{"compound": "trigonal GeZr₄S₃Se₇", "space_group": "P3m1", "method": "LDA", "remark": "doubtful: it includes the strain energy of another functional's geometry", "heat of formation [eV per atom]": -1.19}
{"compound": "trigonal Sc₂Cu₃Zn", "space_group": "P3̄m1", "method": "rev-vdW-DF2", "remark": "doubtful: it includes the strain energy of another functional's geometry", "heat of formation [eV per atom]": -0.28}
{"compound": "trigonal CsGeSbI₆", "space_group": "P312", "method": "vdW-DF2", "remark": "doubtful: it relaxed to a cell whose proportions differ from the given one's by over 8%", "heat of formation [eV per atom]": -1.10}
{"compound": "rhombohedral IrCo₄", "space_group": "R3̄m", "method": "r2SCAN", "heat of formation [eV per atom]": 0.04}